crystal & functional & remark & closest Mo separation at the energetically most favourable adsorption site [Å] & adatom z coordinate at its ground-state site, with the clean surface's topmost atom at z = 0 [Å] & Bader charge at the lowest-energy site [e] & absolute value of the Hirshfeld-projected spin moment on the adatom, most stable site [μB] \\
\hline
individual cobalt atom adsorbed on the (110) surface of molybdenum under an equibiaxial compressive strain of 3% & r2SCAN+rVV10 & functionals disagree on its spin & 2.39 & 1.82 & -0.23 & 1.97 \\